{"compound": "(0001)-oriented wurtzite Al0.67Sc0.33N between short-circuited titanium-terminated TiN(111) electrodes", "system": "8 cation planes thick, ordered alloy with zigzag chains of the rarer cation, rock-salt TiN strained to fit the film, single domain, with Si in place of all the outermost cations at its top interface", "method": "r2SCAN+rVV10", "remark": "not checked against measurements; the electrode is strained by up to 5.6%; an interface reacted; carriers spilled into the film in r2SCAN+rVV10, so barriers and fields reflect a pinned band edge, not the interface; such voltages were far off in lab checks, mostly with the wrong sign", "(φn^top − φn^bottom)/e at zero displacement field [V]": -0.48}
{"compound": "a shorted capacitor of polar (Pca21) Hf0.5Zr0.5O2 (001) between Ta-ended TaN(111) electrodes", "system": "8 cation planes thick, ordered alloy, rock-salt TaN strained to fit the film, abrupt single-domain model, polarization counted from cubic fluorite, with 1 O removed for each outermost cation at its top interface", "method": "r2SCAN+rVV10", "remark": "not checked against measurements; an electrode reconstructed; such voltages were far off in lab checks, mostly with the wrong sign", "(φn^top − φn^bottom)/e at zero displacement field [V]": -0.39}
{"compound": "(0001)-oriented wurtzite AlN between short-circuited titanium-terminated TiN(111) electrodes", "system": "8 cation planes thick, rock-salt TiN strained to fit the film, abrupt single-domain model, with 1/3 N removed for each outermost cation at its top interface", "method": "TASK on r2SCAN+rVV10 geometries", "remark": "not checked against measurements; sensitive to spin; such voltages were far off in lab checks, mostly with the wrong sign", "(φn^top − φn^bottom)/e at zero displacement field [V]": -0.74}
{"compound": "a shorted capacitor of wurtzite Al0.67Sc0.33N (0001) on Pt(111) and under Au(111)", "system": "8 cation planes thick, ordered alloy with zigzag chains of the rarer cation, fcc Pt and fcc Au strained to fit the film, abrupt single-domain model", "method": "PBEsol on r2SCAN+rVV10 geometries", "remark": "not checked against measurements; such voltages were far off in lab checks, mostly with the wrong sign", "(φn^top − φn^bottom)/e at zero displacement field [V]": -0.05}
{"compound": "TiN/o-Hf0.5Zr0.5O2/TiN stack in short circuit ((001)-oriented Pca2_1 film, Ti-terminated (111) electrodes)", "system": "8 cation planes thick, ordered alloy, rock-salt TiN strained to fit the film, abrupt single-domain model, polarization counted from cubic fluorite, with 1/2 F added for each outermost cation at its top interface", "method": "LDA on r2SCAN+rVV10 geometries", "remark": "not checked against measurements; sensitive to spin; such voltages were far off in lab checks, mostly with the wrong sign", "(φn^top − φn^bottom)/e at zero displacement field [V]": 0.08}
{"compound": "short-circuited Mo(110)/Pca2_1-Hf0.5Zr0.5O2(001)/Mo(110) heterostructure", "system": "8 cation planes thick, ordered alloy, bcc Mo strained to fit the film, abrupt single-domain model, polarization counted from cubic fluorite, with W in place of all the outermost cations and 1 O added for each outermost cation at its top interface", "method": "LDA on r2SCAN+rVV10 geometries", "remark": "not checked against measurements; such voltages were far off in lab checks, mostly with the wrong sign", "(φn^top − φn^bottom)/e at zero displacement field [V]": 0.52}
{"compound": "FE Hf0.5Zr0.5O2(111) (Pca2_1) between (111)-oriented rhodium plates with no voltage across them", "system": "6 cation planes thick, ordered alloy, fcc Rh strained to fit the film, abrupt single-domain model, polarization counted from cubic fluorite, with 1/2 O removed and 1/2 N added for each outermost cation at its top interface", "method": "LDA on r2SCAN+rVV10 geometries", "remark": "not checked against measurements; such voltages were far off in lab checks, mostly with the wrong sign", "(φn^top − φn^bottom)/e at zero displacement field [V]": -0.25}
{"compound": "Mo(110)/w-Al0.67Sc0.33N(0001)/Mo(110) capacitor in short circuit", "system": "8 cation planes thick, ordered alloy with zigzag chains of the rarer cation, bcc Mo strained to fit the film, single domain, with Ti in place of the metal of the electrode's first plane at its top interface", "method": "RPBE on r2SCAN+rVV10 geometries", "remark": "not checked against measurements; an interface reacted; such voltages were far off in lab checks, mostly with the wrong sign", "(φn^top − φn^bottom)/e at zero displacement field [V]": -0.52}